First-principles data

We ran r²SCAN on ScHf2Sb (#82) and found that its min. optical phonon freq. is 60 cm^-1, its highest Γ-point phonon frequency without LO–TO splitting is 256 cm^-1 and its frequency ω for in-phase motion of scandium and its periodic copies is 215.3 cm^-1. We ran r²SCAN on YCu3Se3 (#148) and found that its density is 6.21 g/cm3, its formation energy with respect to competing phases is 17 meV/atom and its crystal binding energy relative to isolated atoms is 4.21 eV atom⁻¹. Experiment gives YCu3Se3 (trigonal, Cu2Gd2/3Se2 type) a density of 6.14 g/cm³ (X-ray). We ran OFR2 on Os2Be2Al (#127) and found that its density is 12.82 g/cm3 and its total density of states (TDOS) at EF is 0.49 per eV per atom. When Mg2CdTe3 (#36) (temperature: 300) is calculated with HSE06, the lattice thermal conductivity (LTC) along the highest-LTC direction, HSE06-BTE, 300 K is 5.82 W/mK, the mean lattice contribution to the thermal conductivity at room temperature with all elements monoisotopic (Boltzmann equation, HSE06) is 5.30 W/mK, the four-phonon scattering fraction for heat-carrying phonons at room temperature (BTE, HSE06) is 17.0 %, the MFP below which phonons contribute 50% of κ_lat at room temperature (HSE06, BTE) is 153.2 nm, the 300 K lattice thermal conductivity (LTC) along a from the Peierls–Boltzmann equation using HSE06 is 4.72 W/mK and the b-axis lattice thermal conductivity at room temperature (HSE06, phonon BTE) is 5.00 W/mK.